First-principles data

one N atom filling a single Nb vacancy 0.7 Å beneath the Si-terminated (10-12) facet of NbSi2, N shifts off the site during geometry optimization; r²SCAN+rVV10 on rescaled rev-vdW-DF2 geometries (remark: the same calculation in rev-vdW-DF2 missed its lab check on pure metals; metastable, as a structure with a displaced host atom lies lower); E_subst for N replacing Nb, with μ(N) = E(NH3, gas) − (3/2)E(H2, gas) and μ(Nb) = E(solid Nb) per atom: 3.37 eV; energy change on moving the impurity to this site from an equivalent site 4.1 Å below the surface: -2.02 eV
Cu-doped stepped Rh(211) (one dopant atom on the Rh site 4.5 Å below the surface); r²SCAN+rVV10 on rescaled rev-vdW-DF2 geometries (remark: the same calculation in rev-vdW-DF2 missed its lab check on pure metals; the slab may have a lower magnetic state); E_sub (Cu replacing Rh, solid Cu and Rh as references): 0.40 eV